DFT results

At the r²SCAN level, an O atom (bonded to 4 In; 2.65 Å from the defect) at an O vacancy holding one H (charge -1; as H on metal; the missing O was bonded to 4 In; nearest metals Ga at 1.7 Å, In at 1.7 Å, In at 1.8 Å, In at 3.2 Å and Zn at 3.6 Å) in amorphous phase of In-Ga-Zn-O with 4:1:1 cation stoichiometry (remark: such values missed their lab check; a learned potential made the glass; it may ionize in a larger cell; metals trap two of the electrons, and in HSE06 such forms are almost never as stable as charge +1) shows a ¹⁷O quadrupole coupling C_Q (eQV_zz/h) of -1.66 MHz and an EFG asymmetry parameter η of 0.38.
According to optB88-vdW//rev-vdW-DF2, the reaction Mo(NH2)Br2* → MoBr2* + NH2* on Mo/N-terminated β-Mo2N(001) (remark: the same calculation in rev-vdW-DF2 missed its lab check) has an intrinsic activation energy of the surface step, from the adsorbed reactant of 0.57 eV.